Simulation summary

formula  symmetry  functional  result
MoRuGe  P-6m2, #187  r2SCAN+rVV10  density of states within about 0.2 eV of the Fermi level 0.327 states/eV per atom; mean Fermi velocity 5.696 10⁵ m/s
Ni2AgCuAl6  P3m1  rMS-RPBEl  density of states within about 0.2 eV of the Fermi level 0.202 states/eV per atom